Computed values

Formula  Space group  System  Method  Remark  Result
amorphous mixed oxide of indium, gallium and zinc in the atomic proportions 2:3:1  -  In atom (with a share of the trapped electrons; neighbours O at 2.10, 2.10, 2.29, 2.42 and 2.51 Å; nearest metal In at 2.88 Å; 3.04 Å from the defect) at interstitial H (charge -1; as a hydroxyl; nearest metals Ga at 2.5 Å, In at 2.6 Å, In at 2.7 Å, In at 3.0 Å and In at 3.2 Å)  LAK ΔSCF on r²SCAN geometries  not checked against measurements; a learned potential made the glass; it may ionize in a larger cell; metals trap two of the electrons, and in HSE06 such forms are almost never as stable as charge +1; without the cell's charged background, about 0.2 eV higher per unit of positive charge  indium 3d core-level binding energy minus its mean value in the film without defects -0.65 eV
amorphous InGaO_x (In/Ga = 3/1)  -  In atom (neighbours O at 2.05, 2.06, 2.11 and 2.23 Å; H at 2.10 Å; nearest metal In at 3.30 Å; 2.1 Å from the defect) at an O vacancy holding two H (charge +2; as one H on metal and a hydroxyl; the missing O was bonded to 4 In; nearest metals In at 2.2 Å, In at 2.2 Å, In at 2.2 Å, In at 2.7 Å and In at 3.8 Å)  HSE06 ΔSCF on r²SCAN geometries  not checked against measurements; a learned potential made the glass; without the cell's charged background, about 0.2 eV higher per unit of positive charge  indium 3d core-level binding energy minus its mean value in the film without defects 0.62 eV
amorphous In-Ga-Zn oxide (In:Ga:Zn = 2:1:1)  -  In atom (with a share of the trapped electrons; neighbours O at 2.17, 2.21, 2.25 and 2.44 Å; nearest metal Ga at 3.18 Å; 4.09 Å from the defect) at interstitial H (charge -1; as a hydroxyl; nearest metals Ga at 2.2 Å, Zn at 2.3 Å, In at 2.4 Å, In at 3.0 Å and In at 3.0 Å)  r²SCAN ΔSCF  not checked against measurements; a learned potential made the glass; it may ionize in a larger cell; metals trap two of the electrons, and in HSE06 such forms are almost never as stable as charge +1; without the cell's charged background, about 0.2 eV higher per unit of positive charge  indium 3d core-level binding energy minus its mean value in the film without defects -0.95 eV
amorphous HfO2 film on amorphous InGa3Zn2O8  -  In atom (bonded to 6 O at 2.05 to 2.35 Å; 3.6 Å from the defect's centre; 2.4 Å into the amorphous InGa3Zn2O8 from the interface) at an O vacancy with added 2 H (charge +4; 1.0 Å into the amorphous HfO2 from the interface) in a stack  HSE06 ΔSCF  atoms' shifts narrowly missed their lab check; one small model of the interface; includes a wider rearrangement of the stack; the passivant doesn't stay bonded at the defect  change in the same atom's In 3d binding energy on introducing the defect 0.53 eV
amorphous InGaO_x (In/Ga = 2/1)  -  In atom (neighbours O at 2.14, 2.17, 2.17, 2.22 and 2.38 Å; H at 1.89 Å; nearest metal Ga at 3.13 Å; 1.89 Å from the defect) at interstitial H (charge -1; as H on metal; nearest metals In at 1.9 Å, In at 2.3 Å, Ga at 3.0 Å, Ga at 3.1 Å and In at 3.2 Å)  HSE06 ΔSCF on r²SCAN geometries  not checked against measurements; a learned potential made the glass; usually not the lowest form at this charge; without the cell's charged background, about 0.2 eV higher per unit of positive charge  indium 3d core-level binding energy minus its mean value in the film without defects -0.51 eV
amorphous mixed oxide of indium, gallium and zinc in the atomic proportions 10:1:1  -  metal atom (of those within 4 Å) whose 1s level changes most at an O vacancy (charge +2)  LAK ΔSCF on r²SCAN geometries  not checked against measurements; a learned potential made the glass; without the cell's charged background, about 0.2 eV higher per unit of positive charge; some sites aren't minima in HSE06; some sites include a lasting rearrangement of the glass  site-averaged In 3d CLS (26 In sites, site BE minus mean In BE in the defect-free film) 0.35 eV; lowest shift in In 3d core-electron binding energy (ΔCEBE) among 26 indium sites, measured from the indium mean in the defect-free film -0.20 eV; In 3d core-level binding energy shift relative to the In average in the defect-free film (maximum over 26 sites where the atom is In) 1.01 eV; mean In 3d binding energy of the 5 sites bound to 4 O minus that of all In atoms in the defect-free film 0.53 eV; mean In 3d binding energy of the 19 sites bound to 5 O minus that of all In atoms in the defect-free film 0.30 eV; site-averaged Zn 2p CLS (5 Zn sites, site BE minus mean Zn BE in the defect-free film) 0.39 eV
amorphous SiO2 on amorphous InGaZnO4 (model 2)  -  In atom (bonded to 5 O at 2.04 to 2.44 Å and 1 F at 2.30 Å; bonded to the added F; 1.3 Å into the amorphous InGaZnO4 from the interface) at an O vacancy with added F (charge +1; 0.5 Å into the amorphous SiO2 from the interface) in a stack  PBEsol ΔSCF on HSE06 geometries  atoms' shifts narrowly missed their lab check; one small model of the interface; includes a wider rearrangement of the stack  change in the same atom's In 3d binding energy on introducing the defect 0.65 eV; contribution of initial-state effects to the indium 3d XPS shift compared with the same atom without the defect 0.67 eV; final-state relaxation contribution to the In 3d BE shift vs. the same atom with no defect -0.02 eV
amorphous InGaO_x (In/Ga = 1/2)  -  In atom (neighbours O at 2.03, 2.14, 2.16, 2.16, 2.20 and 2.34 Å; nearest metal Ga at 2.99 Å; 3.33 Å from the defect) at interstitial H (charge +1; as a hydroxyl; nearest metals Ga at 2.6 Å, Ga at 2.6 Å, Ga at 2.7 Å, Ga at 3.1 Å and In at 3.3 Å)  HSE06 ΔSCF on r²SCAN geometries  not checked against measurements; a learned potential made the glass; includes a lasting rearrangement of the glass; without the cell's charged background, about 0.2 eV higher per unit of positive charge  indium 3d core-level binding energy minus its mean value in the film without defects -0.23 eV
amorphous InGaZnO4 generated with a cooling rate of 3 K/ps  -  In atom (with a share of the trapped electrons; neighbours O at 2.14, 2.22 and 2.29 Å; nearest metal In at 2.98 Å; 1.41 Å from the defect) at an O vacancy (charge 0; the missing O was bonded to 2 In and 1 Ga; nearest metals In at 1.4 Å, In at 2.3 Å, Ga at 2.4 Å, In at 3.1 Å and Zn at 3.2 Å)  r²SCAN ΔSCF  not checked against measurements; a learned potential made the glass  indium 3d core-level binding energy minus its mean value in the film without defects -0.28 eV
amorphous InZnO_x (In/Zn = 5/1)  -  In atom (with a share of the trapped electrons; neighbours O at 2.09, 2.10, 2.12 and 2.22 Å; nearest metal In at 2.90 Å; 1.9 Å from the defect) at an O vacancy (charge 0; the missing O was bonded to 4 In; nearest metals In at 1.9 Å, In at 1.9 Å, In at 2.3 Å, In at 2.4 Å and In at 3.8 Å)  r²SCAN ΔSCF  not checked against measurements; a learned potential made the glass; it may ionize in a larger cell  indium 3d core-level binding energy minus its mean value in the film without defects -0.38 eV
amorphous In2O3  -  In atom (neighbours O at 2.04, 2.14, 2.18, 2.21 and 2.45 Å; H at 1.87 Å; nearest metal In at 3.27 Å; 1.87 Å from the defect) at an O vacancy holding one H (charge -1; as H on metal; the missing O was bonded to 3 In; nearest metals In at 1.7 Å, In at 1.9 Å, In at 2.2 Å, In at 3.3 Å and In at 3.7 Å)  HSE06 ΔSCF on r²SCAN geometries  not checked against measurements; a learned potential made the glass; the structure isn't a minimum in HSE06; it may ionize in a larger cell; metals trap two of the electrons, and in HSE06 such forms are almost never as stable as charge +1; without the cell's charged background, about 0.2 eV higher per unit of positive charge  indium 3d core-level binding energy minus its mean value in the film without defects -0.44 eV
monoclinic hafnium oxide  P21/c  tin at the hafnium position neighboring indium at the hafnium position, charge -1, atom: In with 7 O at 2.10 to 2.39 Å, part of the defect  PBEsol ΔSCF on r²SCAN geometries  such values missed their lab check, which had only other elements  In 3d binding energy minus that of indium substituting for hafnium in charge state -1 0.02 eV
zincblende zinc selenide  F-43m  hydrogen interstitial defect neighboring indium at the zinc position, charge 0, atom: In with 1 H at 1.81 Å and 4 Se at 2.63 to 2.84 Å, part of the defect  PBEsol ΔSCF on r²SCAN geometries  such values missed their lab check, which had only other elements  In 3d binding energy minus that of indium substituting for zinc in charge state +1 -0.99 eV
amorphous InZnO_x (In/Zn = 2/1)  -  In atom (with a share of the trapped electrons; neighbours O at 2.12, 2.15, 2.28 and 2.56 Å; nearest metal In at 2.97 Å; 4.5 Å from the defect) at interstitial H (charge -1; as a hydroxyl; nearest metals Zn at 2.5 Å, Zn at 2.6 Å, In at 2.7 Å, In at 2.8 Å and In at 2.9 Å)  r²SCAN ΔSCF  not checked against measurements; a learned potential made the glass; metals trap two of the electrons, and in HSE06 such forms are almost never as stable as charge +1; includes a lasting rearrangement of the glass; without the cell's charged background, about 0.2 eV higher per unit of positive charge  indium 3d core-level binding energy minus its mean value in the film without defects 0.17 eV
amorphous mixed oxide of indium, gallium and zinc in the atomic proportions 3:1:1  -  In atom (with a share of the trapped electrons; neighbours O at 2.10, 2.12 and 2.21 Å; nearest metal Ga at 2.85 Å; 1.4 Å from the defect) at an O vacancy (charge 0; the missing O was bonded to 1 In and 2 Ga; nearest metals In at 1.4 Å, Ga at 1.8 Å, Ga at 2.3 Å, In at 3.5 Å and In at 3.5 Å)  HSE06 ΔSCF on r²SCAN geometries  not checked against measurements; a learned potential made the glass; it may ionize in a larger cell  indium 3d core-level binding energy minus its mean value in the film without defects -0.80 eV
amorphous mixed oxide of indium, gallium and zinc in the atomic proportions 2:1:2  -  In atom (neighbours O at 2.03, 2.06, 2.11, 2.24 and 2.46 Å; nearest metal Zn at 3.08 Å), pristine, quenched model 6  r²SCAN ΔSCF  not checked against measurements; a learned potential made the glass  indium 3d core-level binding energy minus its mean value in the film without defects 0.21 eV